Computed values

Q: What does revPBE give for Y2Fe14B (P4_2/mnm)?
A: The spin moment of yttrium is 0.26 Bohr magnetons, the spin moment of iron is 2.78 Bohr magnetons and the spin moment of boron is 0.17 Bohr magnetons.
Measurements on it find an ordered moment of 2.15 μB (for Fe, 4e site, neutron diffraction).